HSE06 predicts that a scandium–nitrogen defect pair (Sc_Ga–N_i) in wurtzite gallium nitride (charge +2, spin 1/2, about Cs symmetry, nucleus: Ga with 4 N at 1.89 to 2.04 Å, 2.04 Å from the atom with the most spin, mean of 2 alike) (remark: the isotropic part lacks core polarization) has an isotropic ⁶⁹Ga hyperfine coupling a of 26.3 MHz and an axial ⁶⁹Ga hyperfine coupling b (A∥ = a + 2b) of 21.0 MHz.
PBEsol on HSE06 geometries predicts that an aluminum–calcium defect pair (Al_Ga–Ca_Ga) in β-gallium oxide (charge 0, spin 1/2, on the Ga site with 6 O at a mean 2.00 Å and the Ga site with 6 O at a mean 2.00 Å, about C1 symmetry, nucleus: Ga with 4 O at 1.81 to 1.92 Å, 1.92 Å from the atom with the most spin) (remark: the isotropic part lacks core polarization) has an isotropic ⁶⁹Ga hyperfine coupling a of -51.9 MHz and an axial ⁶⁹Ga hyperfine coupling b (A∥ = a + 2b) of 1.56 MHz.